First-principles data

| Compound | Functional | Chain–chain binding energy E_bind [meV/Å] | E_chain − E_bulk per unit length (free chain vs. most stable solid) [meV/Å] |
|---|---|---|---|
| alpha-arsenic telluride | rev-vdW-DF2 | 441 | 441 |